crystal	functional	γ_int [J m-2]
Ru₂B₃/AlGaN₂ (0001̄) interface	r2SCAN	1.41
Mo₃Si/BeTe (001) interface	r2SCAN	1.69
PtSi/Si (111) interface, with As segregated at the interface	r2SCAN	0.75
ErAs/6H-SiC (0001) interface	r2SCAN	2.03
V₂Ga₅/GaN (0001) interface	r2SCAN	1.38
Re/GaN (0001̄) interface	r2SCAN	2.10
Hf₅Ge₃/AlN (0001) interface	r2SCAN	2.17
Mg₂Au/ZnO (101̄0) interface	r2SCAN	-2.61
TiSb₂/GaN (0001) interface	r2SCAN	1.10
La₂Ni₃/ZnO (101̄0) interface	r2SCAN	-2.44
HfGe₂/6H-SiC (0001) interface	r2SCAN	1.50
MgB₂/GaN (101̄0) interface	r2SCAN	1.01
Gd/GaSb (110) interface	r2SCAN	-3.02
Gd₃Si₅/Si (110) interface, with P segregated at the interface	r2SCAN	0.72
RuO₂/AlGaN₂ (0001) interface	r2SCAN	-2.02
Ga/O-terminated diamond (111) interface	r2SCAN	-3.83
Er/Ga₂AsP (001) interface	r2SCAN	-4.20
TaRh₃/3C-SiC (001) interface	r2SCAN	1.55
LaH₂/diamond (001) interface	r2SCAN	3.26
Hf2Pd on SiGe(110)	r2SCAN	0.37
CoSi on Si(110), with segregated Cl	r2SCAN	1.27
YSi/Si (111) interface, with Sn segregated at the interface	r2SCAN	0.83
YC₂/Si (111) interface	r2SCAN	0.06
TaSi₂/Ga₂AsP (001) interface	r2SCAN	1.64
Ta/CdSe (0001) interface	r2SCAN	0.12
VRh₃/BeTe (001) interface	r2SCAN	0.53
ErZn12 on Cd2SeTe(001)	r2SCAN	0.31
LaZn₄/AlN (0001) interface	r2SCAN	1.57
NiGe/SiGe (001) interface	r2SCAN	1.16
TiH₂/4H-SiC (0001) interface	r2SCAN	0.91
CaAl₂/6H-SiC (0001) interface	r2SCAN	1.41
Ca₅Si₃/Si (001) interface, with Te segregated at the interface	r2SCAN	-0.16